DFT results

Calculations on Cs5HBr3F [Cm] with PBEsol yield a VRH shear modulus G of 5.32 GPa, a Young's modulus (Voigt–Reuss–Hill average) of 13.68 GPa, a highest Gamma-point phonon wavenumber of the calculated cell of 512.9 cm^-1, a ΔE_mix vs. C2/m Cs5HF4 and C2/m Cs5HBr4 of 25.36 meV per atom, a polycrystalline Poisson's ratio ν (Hill average) of 0.284 and a longitudinal acoustic velocity (polycrystalline average) of 2.127 km/s.

With PBEsol, we obtain for Ba3CdO4 [Cmmm, #65] a VRH shear modulus G of 25.72 GPa, a Young's modulus (Voigt–Reuss–Hill average) of 67.92 GPa, a polycrystalline Poisson's ratio ν (Hill average) of 0.321, a longitudinal acoustic velocity (polycrystalline average) of 3.889 km/s and a transverse acoustic velocity v_T in polycrystalline form of 1.998 km/s.

With PET-OMAD-S (machine-learned potential), we obtain for ordered IrSbTe0.25Se0.75 [R3, #146] a VRH shear modulus G of 77.78 GPa, a Young's modulus (Voigt–Reuss–Hill average) of 195.8 GPa, a C11 of 242.6 GPa, a C12 of 89.36 GPa, a C13 of 85.20 GPa and a C33 of 214.8 GPa.

Calculations on Sr2IrRhN2 [Pmmm, #47] with PET-OMat-S (machine-learned potential) yield a VRH shear modulus G of 49.54 GPa, a Young's modulus (Voigt–Reuss–Hill average) of 128.0 GPa, a polycrystalline Poisson's ratio ν (Hill average) of 0.292, a longitudinal acoustic velocity (polycrystalline average) of 4.801 km/s, a transverse acoustic velocity v_T in polycrystalline form of 2.601 km/s and a Debye temperature (elastic) of 324.8 K.

With PET-MAD-S 1.6 (machine-learned potential), we obtain for Ga3Al4P6Sb [R3m] a VRH shear modulus G of 43.07 GPa, a Young's modulus (Voigt–Reuss–Hill average) of 108.4 GPa, a C11 of 138.4 GPa, a C12 of 46.14 GPa, a C13 of 37.38 GPa and a C33 of 154.4 GPa.

Calculations on SrAl2O4 [Fd-3m, #227] with rigid-ion Morse (force field) yield a VRH shear modulus G of 11.63 GPa, a Young's modulus (Voigt–Reuss–Hill average) of 34.08 GPa, a C11 of 162.2 GPa, a C12 of 161.4 GPa, a C44 of 36.89 GPa and a polycrystalline Poisson's ratio ν (Hill average) of 0.465.

Calculations on KLu2FeO6 [R-3] with CHGNet 0.3.0+D3(BJ) (machine-learned potential) yield a VRH shear modulus G of 33.31 GPa, a Young's modulus (Voigt–Reuss–Hill average) of 87.40 GPa, a C11 of 148.1 GPa, a C12 of 68.62 GPa, a C13 of 34.36 GPa and a C33 of 132.7 GPa.

Calculations on La6Al2NO [Fm-3m, #225] with PET-OMAD-S (machine-learned potential) yield a VRH shear modulus G of 27.18 GPa, a Young's modulus (Voigt–Reuss–Hill average) of 71.48 GPa, a C11 of 121.9 GPa, a C12 of 35.73 GPa, a C44 of 19.79 GPa and a polycrystalline Poisson's ratio ν (Hill average) of 0.315.

Calculations on Ga3PAsBi [Imm2, #44] with PBEsol yield a VRH shear modulus G of 31.44 GPa, a Young's modulus (Voigt–Reuss–Hill average) of 80.46 GPa, a polycrystalline Poisson's ratio ν (Hill average) of 0.280, a longitudinal acoustic velocity (polycrystalline average) of 4.161 km/s, a transverse acoustic velocity v_T in polycrystalline form of 2.302 km/s and a Debye temperature (elastic) of 263.1 K.

With PET-MAD-S 1.6 (machine-learned potential), we obtain for ordered Cs0.5Li2.5Bi [P3m1, #156] a VRH shear modulus G of 11.35 GPa, a Young's modulus (Voigt–Reuss–Hill average) of 27.66 GPa, a C11 of 46.05 GPa, a C12 of 9.00 GPa, a C13 of 0.93 GPa and a C33 of 36.01 GPa.

Calculations on ordered Mg0.4Zn0.6Se [I-4m2, #119] with PET-OMAD-S (machine-learned potential) yield a VRH shear modulus G of 20.64 GPa, a Young's modulus (Voigt–Reuss–Hill average) of 55.01 GPa, a C11 of 89.47 GPa, a C12 of 27.72 GPa, a C13 of 46.08 GPa and a C33 of 74.31 GPa.

With PBEsol, we obtain for InAsS4 [I-4] a VRH shear modulus G of 10.51 GPa, a Young's modulus (Voigt–Reuss–Hill average) of 26.40 GPa, a C11 of 30.00 GPa, a C12 of 4.46 GPa and a C13 of 17.86 GPa.